{"compound": "Mo monomer on a monolayer of Co strained pseudomorphically to Ru(0001)", "method": "RPBE", "remark": "the same calculation in r2SCAN+rVV10 missed its lab check on metal adatoms; the adatom is metastable, as it's lower once it enters or rearranges the surface; it's partly embedded in the top layer; the program warned about an electronic state; the added element's arrangement is assumed", "adsorption energy from the free atom (negative if bound) [eV]": -4.182}